Computed values

SevenNet-0 (machine-learned potential) predicts that HfZrTi2Si4 (space group Pm) (+1.2% biaxial strain in the (001) plane) has a total energy per atom referenced to zero strain of 3.016 meV/atom and a ⟨σ_∥⟩ (tension positive) of 2.447 GPa.
PBEsol predicts that Co2PtNi2 (space group No. 160) (+1.2% biaxial strain in the (0001) plane) (remark: doubtful) has a total energy per atom referenced to zero strain of 5.283 meV/atom.